* Ga-site Sn near the a-HfO2/a-InGa3Zn2O8 interface, 0.4 Å into the amorphous InGa3Zn2O8 from interface 2, at a site bonded to 4 O: HSE06 hybrid DFT (remark: one site in one model; one charge is only metastable; the glass itself may hold the carrier; not converged with the cell's size; this method missed its lab check) transition level above valence band of amorphous InGa3Zn2O8 (+1/-1) 3.14 eV, transition level below conduction band of amorphous InGa3Zn2O8 (+1/-1) -0.28 eV, transition level above valence band of amorphous HfO2 (+1/-1) 3.06 eV, transition level below conduction band of amorphous HfO2 (+1/-1) 2.49 eV, transition level above valence band of amorphous InGa3Zn2O8 (0/-1) 2.90 eV, transition level below conduction band of amorphous InGa3Zn2O8 (0/-1) -0.04 eV